First-principles data

## Pd2Si [P-62m], Nb migration by the vacancy mechanism, on Pd's site, paired with a vacancy of Pd
PBEsol on r2SCAN geometries results
remark: the same calculation in r2SCAN missed its lab check
diffusion activation energy at constant vacancy concentration: 1.75 eV

## Nb_5 on clean GaAs(110), unreacted with the surface
DFT-PBEsol results
remark: the same calculation in r2SCAN+rVV10 missed its lab check; an atom lies within the surface; rests on an intact structure that is metastable against reacting with the surface; the flat form isn't level
E(heaped or upright) − E(flat-lying): -1.36 eV

## cubic lanthanum oxide [No. 206], titanium interstitial ($\mathrm{Ti_{i}}$)
DFT-HSE06 results
remark: a lower state may be missing; this method missed its lab check on levels
full width at half maximum of the emission band at 300 K for hole capture at charge +3: 0.74 eV

## substitutional Rh on the Pt site adjacent to a Se vacancy in freestanding single-layer 1T-PtSe$_2$
r2SCAN+rVV10 + spin-orbit coupling results
remark: such values missed their lab check
charge-state transition level (0/+) referenced to the VBM: -0.14 eV
charge-state transition level (0/+) under the CBM: 1.53 eV
defect level ε(+1/0) with respect to the vacuum level: -5.89 eV
charge-state transition level (−/0) referenced to the VBM: 0.79 eV
charge-state transition level (−/0) under the CBM: 0.61 eV
defect level ε(0/-1) with respect to the vacuum level: -4.97 eV

## breaking of the Si-O bond in a cluster model of SiO$_2$, Si(OH)$_2$F-OSiH$_3$, on reaction with H$_3$PO$_4$ in the aqueous phase, no extra explicit waters, [etchant] = 1 mol/L, by an associative mechanism
ωB97M-V/C-PCM//B3LYP-D4 results
remark: this method missed its lab check
maximum Gibbs energy rise from the reactants or any minimum to a later transition state at 25 °C: 58.0 kJ mol⁻¹
common logarithm of the transition-state theory (TST) rate per bond per second in 1 molar etchant at 25 °C: 2.6

## a bilayer of GaSe-type GaInS2 (S-In-Ga-S from the bottom) on HfSe2 midway between AbC AccA and AbC BaaB stacking, sites lettered from the bottom, anions in capitals, strained to a common lattice
optB86b-vdW results
remark: not checked against measurements; sensitive to the choice of valence shells
energy relative to AbC AccA stacking: 20.10 meV per unit cell
d$_{int}$ (distance between the layers' facing atomic planes): 3.153 angstrom

## H$_2$O* → OH* + H* on Ir(211) precovered with 9.1 O/nm², supercell area of 1.09 nm²
harmonic transition-state theory on r2SCAN+rVV10//rev-vdW-DF2 results
remark: the same calculation in rev-vdW-DF2 missed its lab check on clean surfaces' barriers; the layer has a lower arrangement that the search missed; the search may have missed a lower arrangement of the layer
log₁₀ of the forward rate constant k$_f$ (s⁻¹) at 200 °C: -1.4
log₁₀ of the forward rate constant k$_f$ (s⁻¹) at 300 °C: 1.1
log₁₀ of the forward rate constant k$_f$ (s⁻¹) at 400 °C: 2.8
log10 of the probability of reaction per impinging gas molecule at 300 °C, provided the layer does not block it: -3.8

## oxygen vacancy with incorporated hydrogen near the interface between amorphous Hf$_{0.5}$Zr$_{0.5}$O$_2$ and the amorphous SiO$_2$ beneath it, at a depth of 1.2 Å in amorphous Hf$_{0.5}$Zr$_{0.5}$O$_2$ from interface 1
DFT-HSE06 results
remark: one site in one model
net magnetic moment (spin only) in charge state +1: 0.00 μB
shortest bond length of the H atom, to Hf, charge state +1: 2.023 angstrom
IAO charge of the H atom, charge state +1: -0.33 e

## 4H-silicon carbide, aluminum interstitial ($\mathrm{Al_{i}}$), 4H phase, 1 × 10^20 cm^-3 of defects with charge +1, ignoring phonon scattering by free carriers
PBEsol (partly with r2SCAN force constants) + T-matrix and Boltzmann transport results
remark: the same calculation in r2SCAN missed its lab check on dopants that give free carriers; the defect's scattering is probably a little low; from a small supercell, whose images affect the defect strongly
mode-averaged phonon-defect scattering rate at 2 THz with only the interatomic force constants (IFCs) perturbed: 0.37 ns⁻¹
mode-averaged phonon-defect scattering rate at 3 THz with only the interatomic force constants (IFCs) perturbed: 2.4 ns⁻¹
mode-averaged phonon-defect scattering rate at 4 THz with only the interatomic force constants (IFCs) perturbed: 13 ns⁻¹
mode-averaged phonon-defect scattering rate at 6 THz with only the interatomic force constants (IFCs) perturbed: 100 ns⁻¹
mode-averaged phonon-defect scattering rate at 8 THz with only the interatomic force constants (IFCs) perturbed: 120 ns⁻¹
mode-averaged phonon-defect scattering rate at 12 THz with only the interatomic force constants (IFCs) perturbed: 180 ns⁻¹

## heavily beryllium-doped AlP (F-43m, 1.5×10²¹ dopant atoms/cm³ on 6.25% of the aluminum sites), neutral dopants in a periodic supercell, undoped r2SCAN lattice parameters, without SOC
TASK on r2SCAN geometries results
remark: the same calculation in HSE06 missed its lab check
calculated doped-minus-undoped band gap difference using the host-like band edges: -0.020 eV

## wurtzite zinc oxide [No. 186], pair made of indium replacing zinc and nitrogen replacing oxygen ($\mathrm{In_{Zn}}$–$\mathrm{N_{O}}$), charge 0, C3v symmetry, local vibrational mode: the 2nd highest of 2, 2-fold degenerate
DFT-r2SCAN results
remark: its lab check passed, but had no case like this
change in harmonic vibrational frequency on ¹⁵N labelling of the ¹⁴N atom of the defect: -17.0 1/cm

## monoclinic zirconia, pair made of germanium replacing zirconium and nitrogen replacing oxygen ($\mathrm{Ge_{Zr}}$–$\mathrm{N_{O}}$), charge 0, spin 1/2, on the O site with 3 Zr at a mean 2.09 Å, about C1 symmetry, nucleus: Ge with 5 O at 1.86 to 2.07 Å and 1 N at 1.93 Å, part of the defect, 1.93 Å from the atom with the most spin
DD-PBE0 on HSE06 geometries results
remark: this charge is never the stable one; the isotropic part lacks core polarization
isotropic hyperfine coupling A$_{iso}$ of the ⁷³Ge nucleus: 23.4 MHz
b(⁷³Ge) (hyperfine tensor with A∥ = a + 2b): 0.46 MHz